Simulation summary

DFT (LDA) gives MoReTe$_{4}$ (P-6m2) a density of states within about 0.2 eV of the Fermi energy of 0.603 states/eV per atom.

r2SCAN+SOC gives AuIn (Pnma) a density of states within about 0.2 eV of the Fermi energy of 0.271 states/eV per atom.

DFT-PBEsol gives LaNiCuSi$_{2}$ (P4/nmm) ((001) plane strained biaxially by +1.5%, remaining dimensions unchanged) a density of states within about 0.2 eV of the Fermi energy of 0.410 states/eV per atom, a strain energy E$_{s}$ of 6.110 meV per atom and a half-trace of the in-plane stress tensor (compression negative) of 3.962 GPa.

EV93 predicts that Ta$_{2}$HfS$_{2}$Se$_{4}$ (P3m1) (P = 1 GPa) has a density of states within about 0.2 eV of the Fermi energy of 0.577 states/eV per atom.

DFT-PBEsol gives Sc$_{6}$PtS$_{2}$ (P-62m) a density of states within about 0.2 eV of the Fermi energy of 1.121 states/eV per atom, a G$_{VRH}$ of 40.62 GPa, a Hill Young's modulus E$_{H}$ of 106.3 GPa, a second-order elastic constant C$_{11}$ of 137.0 GPa, a second-order elastic constant C$_{12}$ of 82.69 GPa and a second-order elastic constant C$_{13}$ of 66.24 GPa.

OFR2 predicts that Ta$_{3}$B$_{4}$ (Immm) has a density of states within about 0.2 eV of the Fermi energy of 0.264 states/eV per atom.

hybrid DFT (HSE06) predicts that CdNi$_{2}$Al (P4/mmm) has a density of states within about 0.2 eV of the Fermi energy of 0.402 states/eV per atom and a mean Fermi speed of 6.956 10⁵ m/s.

DFT-PBEsol predicts that Ga$_{5}$N$_{2}$PSb$_{2}$ (R3m) (P = 5 GPa) has a density of states within about 0.2 eV of the Fermi energy of 0.272 states/eV per atom.